compound	case	theory	remark	result
Si(100)-(2×1), with one H on each dimer atom	band of the rock of CH3 bonded to C (mixed with the C-C stretch of CH3 bonded to C; rock of CH3 bonded to N; the 4th highest in wavenumber of 4 such; 2 modes per cell) at the reacting site after the step Si-H* + Hf(NEtMe)4 → Si-Hf(NEtMe)3* + HNEtMe, 1.2 nm² cell	GGA-PBEsol	not checked against measurements; the product may have lower forms	IR intensity per cell from the dynamic dipole normal to the surface 4.1 km/mol
α-cristobalite SiO2(101) with 4.9 single silanols per nm²	band of the O-H stretch of OH bonded to Ru and Si (one mode per cell) at the reacting site after the step O-H* + Ru(EtCp)(dmpd) → O-Ru(EtCp)* + Hdmpd (dmpd = 2,4-dimethylpentadienyl), 1.6 nm² cell	GGA-PBEsol	not checked against measurements; the product may have lower forms	IR intensity per cell from the dynamic dipole normal to the surface 7.0 km/mol
β-Si3N4(0001) with 6.0 NH2/nm² and 6.0 NH/nm²	band of the antisymmetric deformation of CH3 bonded to N (12 modes per cell) at the reacting site after the step N-H* + Hf(NMe2)4 → N-Hf(NMe2)3* + HNMe2, 1.5 nm² cell	GGA-PBEsol	not checked against measurements; the product may have lower forms; rough, from few k-points	IR band intensity per simulation cell (sum over both field directions parallel to the surface) 100 km/mol